a mean-field microkinetic model on RPBE//rev-vdW-DF2 (worse than guessing on published processes) gives thermal ALD of Pt on Pt(111) from Pt(CH2CHCH2)2, then O2, then H2 (doses: 10 Pa for 2 s then 100 Pa for 10 s then 100 Pa for 10 s, with 5 s purges) (remark: this model missed its lab check; the precursor already loosens a ligand as it lands; the model has no sink for the precursor's carbon, so any that stays limits growth; self-limited growth, with solid C favoured) a net growth per cycle (GPC) of Pt at 200 °C of 1.1 atoms/nm².